- Ti-for-Cu substitution at the Σ5 (310)[001] STGB of θ-CuAl$_{2}$, 0.91 nm² per solute atom: GGA-PBEsol (remark: not checked against measurements; a lower, rearranged form isn't counted) ΔE$_{seg}$ for the lowest-energy segregation site, bulk CuAl$_{2}$ substitutional reference (negative = attractive) -0.24 eV